Simulation summary

Calculations on ZnAl2HfN4 (space group Pm) with MACE-MPA-0+D3(BJ) (machine-learned potential) yield an average volume per atom of 11.9 Å³/atom.
Calculations on Sn2SSe3 (space group P3m1) with r2SCAN+D3(BJ) yield a mass density of 5.748 g/cm^3, an average nearest-neighbour interatomic distance of 2.724 Å, a unit-cell parameter a of 3.733 Å, a unit-cell parameter c of 12.12 Å and a mean distance between the tin site and the 6 closest atoms of 2.733 Å.
Calculations on TiSe2 (space group R-3m) (+2.4% biaxial strain in the (0001) plane, other dimensions held) with r2SCAN+D3(BJ) yield an average v_F of 2.767 10⁵ m/s, a ΔE vs. the undeformed cell of 10.59 meV/atom and a ⟨σ_∥⟩ (tension positive) of 3.176 GPa.
With r2SCAN+SOC, we obtain for CrAg3 (space group Pm-3m) a DOS within ~0.2 eV of E_F of 0.286 states/eV per atom, a largest atomic spin magnetic moment of 4.100 μB and a maximum magnitude of the site-projected orbital moment of 0.022 μB.